Computed values

When monoclinic SrRhPdBi2 (P2_1/m) is calculated with r2SCAN+rVV10, the Fermi-level density of states is 0.49 per eV per atom.
When monoclinic RbCaCoBr5 (C2/c) is calculated with r2SCAN+U+rVV10, the electron effective mass along a direction 11° from the reciprocal axis c* is 47 m_0.
When rock-salt ErP is calculated with r2SCAN, the unscreened Drude ħω_p is 2.04 eV, the first (lowest) plasmon energy is 16.99 eV, the opaque-surface solar absorptance α_sol is 63 %, the daylight transmittance of a 10 nm film is 41 % and the interband ε2 averaged over 800–2500 nm is 6.5.
When LiZrNiGa (F-43m) is calculated with r2SCAN shifted to the HSE06 gap, the direct absorption coefficient at 589 nm is 66 per μm and the photovoltaic efficiency limit of a 0.5 μm film from direct optical transitions is 21.4 %.
When trigonal RbTaTeO6 (P-31c) is calculated with r2SCAN, the electron DOS effective mass is 1.7 m_0, the effective conduction band density of states (300 K) is 5.5e+19 per cm³, the energy separation between the two lowest conduction bands is 0.00 eV, the mh is 7.5 m_0, the valence-band density-of-states effective mass is 9.9 m_0 and the effective DOS Nv (T = 300 K) is 7.8e+20 per cm³.
When monoclinic Y3Al2Sn4 (C2/m) is calculated with r2SCAN, the elastic constant C44 is 58.9 GPa, the elastic constant C55 is 38.5 GPa, the elastic constant C66 is 38.4 GPa, the elastic constant C15 is 14.5 GPa, the elastic constant C25 is -0.3 GPa and the elastic constant C35 is 1.8 GPa.
When cubic MoMnSb (F-43m) is calculated with r2SCAN, the logarithmic derivative of the magnetic moment with respect to volume is 28.3 and the B is 153 GPa.
We ran r2SCAN on cubic Rb4LiCd3F12 (Im-3m) and found that its average Bader charge of Rb is 0.91 e, its average Bader charge of Li is 0.93 e, its average Bader charge of Cd is 1.54 e and its average Bader charge of F is -0.77 e.